| compound | space group | case | functional | result | lab value |
|---|---|---|---|---|---|
| Co4Fe | I4/m | - | r²SCAN | net spin moment 2.10 μ_B/atom | Fe0.2Co0.8 (alloy): saturation moment per atom = 1.95 μB |
| GaSiO3 | P-31m | - | Boltzmann equation in r2SCAN | off-diagonal share of the lattice thermal conductivity at 300 K from r2SCAN Boltzmann transport 1.02 %; max-to-min anisotropy ratio of the phonon thermal conductivity at 300 K from r²SCAN BTE calculations 1.66; r2SCAN phonon thermal conductivity κ_ph in the direction of poorest heat conduction at 300 K 30.0 W/(m·K); r2SCAN Boltzmann-equation mean phonon linewidth relative to frequency at 300 K 0.72 %; average κ_L at 300 K (BTE, r2SCAN) 43.14 W/(m·K) | - |
| CaO6SnTi2 | Pmn21 | - | r2SCAN+rVV10 | net spin moment 0.00 μ_B/atom | - |
| Ba2Ag2Sn | C2/c | (101) surface | r2SCAN+rVV10 | E_vac − E_F 2.71 eV | - |
| Ag2Si | Fm-3m | - | r²SCAN | mass density 7.42 g/cm3; E_compound − E_competing phases 280 meV/atom; cohesive energy per atom 3.19 eV atom⁻¹; density of states at the Fermi level 0.37 per eV per atom | - |
| RbSn3 | P63/mmc | - | r²SCAN | heat of formation -0.14 eV atom⁻¹ | - |
| AuLi6 | Cmcm | (110) slab | r²SCAN | E_vac − E_F 2.75 eV | - |
| CGe3Nb5 | P63/mcm | (0001) slab | r²SCAN | E_surf 2.15 J/m2 | - |